Simulation summary

| Crystal | Space group | System | Functional | Remark | Result |
|---|---|---|---|---|---|
| Ga4SeS3 | P-6m2 | aluminum incorporated on the gallium sublattice (site 3 of 4), 1 in 32 | r²SCAN+D3(BJ)-ATM | - | computed widest DOS gap near the Fermi level E_F 1.796 eV; computed occupied-unoccupied gap 1.796 eV |
| ZnSiO3 | R3m | In substituting for Zn, 1 in 7 | r2SCAN | doubtful | substitutional energy 1.50 eV |
| Ni6HfSb | P4/mmm | - | AM05 | - | density of states N(E) averaged over approximately E_F ± 0.4 eV 0.537 states/eV per atom |
| IrRh8 | I4/mmm | - | PBEsol | - | frequency of the lowest Γ-point optical mode (negative values denote imaginary frequencies) 139.3 1/cm |